First-principles data

compound; symmetry; theory; formation energy per atom [eV/atom]
Ti4Cr2Ge5; Ibam, No. 72; r2SCAN; -0.49
TiAgIn; Cmcm, No. 63; r2SCAN; -0.11
Ta8Au; I4/mmm, No. 139; r2SCAN; -0.06
Ta2Pd8Ga; Immm, No. 71; r2SCAN; -0.44